* vanadium(IV) sulfide, freestanding sheet, +2.4% biaxial strain in its plane: PW91 (remark: doubtful) average DOS within approximately ±0.2 eV of the Fermi level 0.606 states/eV per atom, max. atomic spin moment ms 0.532 Bohr magnetons, E_strained − E_unstrained 9.709 meV/atom
* Ti2NbTa2C5 in R3m: DFT (PBEsol) average DOS within approximately ±0.2 eV of the Fermi level 0.308 states/eV per atom